Computed values

a-In0.77Hf0.16Ga0.07O1.58
functional: DFT-r2SCAN
remark: a learned potential made the glass
static dielectric constant: 16.6

a-Si0.8Ge0.14P0.06O2.03
functional: DFT-r2SCAN
remark: a learned potential made the glass
static dielectric constant: 4.04

amorphous Si65Ba35 oxynitride with 33% N
functional: DFT-r2SCAN
remark: a learned potential made the glass
static dielectric constant: 10.6

amorphous Si23Ge16Sb10Te51
functional: DFT-r2SCAN
remark: a learned potential made the glass
static dielectric constant: 17.5

a-Ga0.36In0.32Zn0.32O1.34
functional: DFT-r2SCAN
remark: a learned potential made the glass
static dielectric constant: 12.8

amorphous Sn53Ga29Zr18 oxide
functional: DFT-r2SCAN
remark: a learned potential made the glass
static dielectric constant: 15.7

amorphous Si62Sr32Al6 oxide
functional: DFT-r2SCAN
remark: a learned potential made the glass
static dielectric constant: 7.38

a-SiCaOxNy (Si:Ca = 91:9, O:N = 61:39)
functional: DFT-r2SCAN
remark: a learned potential made the glass
static dielectric constant: 6.31

a-Zr0.51Al0.3Y0.19O1.755
functional: DFT-r2SCAN
remark: a learned potential made the glass
static dielectric constant: 18.0

amorphous Nb51Si49 oxide
functional: DFT-r2SCAN
remark: a learned potential made the glass
static dielectric constant: 9.60

amorphous Si75P25 oxide
functional: DFT-r2SCAN
remark: a learned potential made the glass
static dielectric constant: 3.99

amorphous Ba39Al31Hf30 oxide
functional: DFT-r2SCAN
remark: a learned potential made the glass
static dielectric constant: 12.5